Simulation summary

With r2SCAN+rVV10 with HSE06 band edges, we obtain for a vacant silicon site in GaAgSiSe4 (space group I-4) (remark: further charges may be stable) a (2−/1−) level relative to the valence band maximum of 1.58 eV, a (2−/1−) level's depth below the conduction band minimum of 1.06 eV, a (3−/2−) level relative to the valence band maximum of 2.00 eV, a (3−/2−) level's depth below the conduction band minimum of 0.64 eV, a (4−/3−) level relative to the valence band maximum of 2.45 eV and a (4−/3−) level's depth below the conduction band minimum of 0.19 eV.

Calculations on the (110) face of ullmannite-type IrBiS (terminated by S over Ir) with r2SCAN yield a surface relaxation Δz of the outer S atoms (relative to the slab center, outward positive) of -0.25 angstrom.

With r2SCAN+rVV10 with HSE06 band edges, we obtain for interstitial W in ZnTe (space group F-43m) (in the growth that favours it most) an E_f(q = +3, EF = E_VBM) of 3.38 eV, an E_f(q = +2, EF = E_VBM) of 3.60 eV, an E_f(q = +1, EF = E_VBM) of 4.38 eV, an E_f(q = 0, EF = E_VBM) of 5.72 eV, an E_f(q = -1, EF = E_VBM) of 8.32 eV and an E_f(q = -2, EF = E_VBM) of 10.64 eV.

With r2SCAN, we obtain for a silicon-on-hafnium antisite defect paired with a vacant hafnium site in hafnium silicate (space group I41/amd) (remark: Si_Hf–v_Hf(-4) may not be converged; v_Hf(-4) may not be converged) a binding energy Eb for Si_Hf^{0} + Va_Hf^{4-} ⇌ (Si_Hf–Va_Hf)^{4-} (positive = bound) of 3.18 eV.